Computed values

| Compound | Case | Functional | Remark | Result |
|---|---|---|---|---|
| two-HF cleavage of the Si-O bond of the BSG cluster Si(OH)3-OB(OH)2, aqueous phase | 3 further explicit waters, etchant at 1 mol/L, its parts already together, associative path | B3LYP-D4/C-PCM | this method missed its lab check | increase in Gibbs energy at 25 °C across the pair of points setting the barrier in ωB97M-V 55.1 kJ mol⁻¹ |
| initially clean Ge(100)-p(2×2) (asymmetric dimers) with 3.1 HCl/nm² added | recoil ejection of H from the surface, kick along the outward normal to the H atom, which has 1 H-Ge bond to the surface and lies 0.52 Å below the highest atom, 1.28 nm² cell at 0 K | r2SCAN molecular dynamics | not checked against measurements | outward E_kin of H after escape (estimate for 3.32 eV recoil) 0.08 eV; outward E_kin of H after escape (estimate for 4.731 eV recoil) 1.53 eV |
| amorphous InGaZnO4 | reaction Zn-O + HCl → Zn-Cl + H-O of one molecule with one Zn-O bond, at one 1.95 Å bond picked as typical, with the attacked Zn bonded to 4 O, and the leaving O to 2 Zn and 2 In at angles of 93°, 93° and 127° to the bond | r2SCAN+rVV10 | this method missed its lab check on reaction energies; a learned potential made the glass; other bonds change too; the search is unsure in glasses with a metal; the molecule falls apart with no barrier; the attacked bond doesn't fully break | energy of the product minus that of the free molecule plus the empty glass 1.13 eV |
| reaction Mo((CH3)3CN)(N(CH3)2)* → Mo(N(CH3)2)* + (CH3)3CN* on Mo/Si-terminated tetragonal MoSi2(110) | - | RPBE//rev-vdW-DF2 | this method puts whole depositions too far uphill | reaction energy E_rxn, non-interacting separate adsorbates 0.16 eV |